Computed values

Q: What does DFT-HSE06 give for a silver-on-tantalum substitution in TaTe4 in #15 (1 of 6 replaced) (remark: doubtful)?
A: The substitution energy is 2.1 eV.

Task: estimate the DFT-HSE06 result for a zirconium-on-yttrium substitution (next to 1 Bi, 2 P and 3 Te) in Y6BiP2Te3 in #2 (1 of 18 replaced).
Answer: substitution energy 1.4 eV

Q: What does BEEF-vdW give for a gallium-on-tin substitution in Cu2HgSnSSe3 in #8 (1 of 4 replaced) (remark: doubtful: it includes the strain energy of another functional's geometry)?
A: The substitution energy is -0.4 eV.

Q: What does DFT-r2SCAN give for a copper-on-magnesium substitution (next to 3 Ga, 2 Mg and 3 Zn) in Mg10Zn3Ga3 in #189 (1 of 20 replaced) (remark: doubtful)?
A: The substitution energy is 0.1 eV.

Task: estimate the MACE-MPA-0 (machine-learned potential) result for a phosphorus-on-silicon substitution (next to 1 Si and 3 Te) in Si2Te2I in #2 (1 of 12 replaced) (remark: doubtful: it includes the strain energy of another functional's geometry).
Answer: substitution energy 0.9 eV

Q: What does optB86b-vdW give for a tungsten-on-niobium substitution (6-fold site) in Nb2V2C3 in #160 (1 of 8 replaced) (remark: doubtful: it includes the strain energy of another functional's geometry)?
A: The substitution energy is 1.0 eV.

Task: estimate the DFT-HSE06 result for a cadmium-on-indium substitution (4-fold site) in In5S8 in #119 (1 of 10 replaced).
Answer: substitution energy 1.5 eV

Task: estimate the DFT-r2SCAN result for Re substituting for Cr in L12 CrPt3 in Pm-3m (1 in 8) (remark: doubtful).
Answer: substitution energy 0.9 eV

Task: estimate the DFT-r2SCAN result for a niobium-on-zirconium substitution in Y4ZrSi3 in #162 (1 of 4 replaced).
Answer: substitution energy 0.6 eV

Q: What does DFT-PBEsol give for an antimony-on-sulfur substitution (site 5 of 5) in Sr2B2S5 in #1 (1 of 20 replaced)?
A: The substitution energy is 3.4 eV.

Q: What does SevenNet-0 (machine-learned potential) give for an iron-on-zinc substitution in chalcopyrite ZnSnAs2 (1 of 8 replaced)?
A: The substitution energy is 1.4 eV.

Q: What does DFT-r2SCAN give for a ruthenium-on-iron substitution (next to 8 Fe) in Fe6Si in #166 (1 of 24 replaced)?
A: The substitution energy is 0.4 eV.